Simulation summary

- non-crystalline InGaZnO$_4$, O atom (bonded to 2 In and 1 Ga; 2.60 Å from the defect) at an O vacancy holding one H (charge -1; as H on metal; the missing O was bonded to 3 In and 1 Zn; nearest metals In at 2.1 Å, Zn at 2.3 Å, In at 2.5 Å, In at 2.8 Å and Ga at 3.0 Å): r²SCAN (remark: not checked against measurements; a learned potential made the glass; it may ionize in a larger cell; metals trap two of the electrons, and in HSE06 such forms are almost never as stable as charge +1; includes a lasting rearrangement of the glass; without the cell's charged background, about 0.2 eV higher per unit of positive charge; with the core hole its sign may differ) initial-state oxygen 1s core-electron binding energy minus its mean value in the film without defects -0.13 eV, initial-state O 1s core-level binding energy shift relative to the same atom in the defect-free structure 0.27 eV